First-principles data

Compound  Space group  Functional  Remark  Result
C4HfVW2  #139  r2SCAN  -  DOS near EF (about ±0.2 eV) 0.477 states/eV per atom
Ag2Cl4Pb  #12  GFN1-xTB (tight binding)  -  bulk modulus 26 GPa
Ge3N2O3  #63  PBEsol  without LO-TO splitting  highest optical phonon frequency at Γ 844 1/cm
Au2Rb2SSe3  #38  r2SCAN  -  volume per atom 29.2 Å3/atom
As6Ga7N  #146  PET-OMat-S (machine-learned potential)  -  volume per atom 21.5 Å3/atom
B8MgTa3  #191  SevenNet-0 (machine-learned potential)  -  Hill shear modulus 77.35 GPa; VRH Young's modulus 212.4 GPa; c11 438.6 GPa; c12 226.3 GPa; c13 199.0 GPa; c33 391.7 GPa
Be2Br5ClRb2  #8  r2SCAN  -  mean high-frequency relative permittivity 2.685; directionally averaged long-wavelength refractive index 1.639
RaSrSTe  R3m  optPBE-vdW  -  min. optical phonon freq. at Γ (imag. as negative) 66.01 1/cm